Simulation summary

compound & space group & method & real dielectric function ε1(633 nm) & Im(ε) at 633 nm \\
\hline
La2Ag3Ga4Al & P-4m2 & DFT-r2SCAN & -5.4 & 17 \\